Calculated properties

## the reaction HCl* → Cl* + H* on Al/Co-terminated CoAl(110) precovered with 7.7 Cl per nm², 0.91 nm² cell
RPBE//rev-vdW-DF2 results
remark: not checked against measurements
energy change of the surface reaction, each species adsorbed on its own: -0.70 eV